zinc hafnium oxide (ZnHfO<sub>3</sub>) (R3c, rhombohedral) by HSE06 hybrid DFT => calculated direct band gap 5.435 eV
C<sub>7</sub>H<sub>5</sub>AtO<sub>2</sub> (P2<sub>1</sub>, monoclinic) by DD-r2SCANH => calculated direct band gap 4.138 eV
HgMoF6 (R-3) by HSE06 hybrid DFT => calculated direct band gap 0.997 eV
CH<sub>8</sub>AsN<sub>3</sub>O<sub>4</sub> (P2<sub>1</sub>/c, monoclinic), P = 4 GPa by DSH => calculated direct band gap 8.010 eV
AgLiCs<sub>2</sub>Br<sub>2</sub>Cl<sub>2</sub> (Pmm2, orthorhombic) by HSE06 hybrid DFT => calculated direct band gap 4.606 eV, median ħω of optical transitions 10.32 eV
SrCa2Sc4O9 (R32) by HSE06 hybrid DFT => calculated direct band gap 5.652 eV
La3Y2LuO9 (P3m1), -1.5% biaxial strain in the (10-10) plane by r2SCAN+rVV10 => calculated direct band gap 3.853 eV
alpha-quartz germanium dioxide (P3<sub>1</sub>21, trigonal) by MN12-SX => calculated direct band gap 5.261 eV [measured: band gap = 6.6 eV (hexagonal, quartz type)]
Sc<sub>2</sub>MgSiN<sub>4</sub> (I-42m, tetragonal), keeping the MgGa<sub>2</sub>SiN<sub>4</sub> lattice by TASK => calculated direct band gap 4.013 eV
Al<sub>2</sub>Ga<sub>2</sub>NAs<sub>3</sub> (P-4m2, tetragonal), +1.5% isotropic strain within the (001) plane by HSE06 hybrid DFT => calculated direct band gap 1.299 eV, median ħω of optical transitions 5.207 eV
Pb<sub>3</sub>SeTe<sub>2</sub> (I4/mmm, tetragonal) by HSE06 hybrid DFT => calculated direct band gap 0.735 eV
Zn<sub>4</sub>BeS<sub>3</sub>Se<sub>2</sub> (R3m, rhombohedral) by HSE06 hybrid DFT => calculated direct band gap 2.737 eV, hole effective mass (harmonic mean over directions) 0.413 mₑ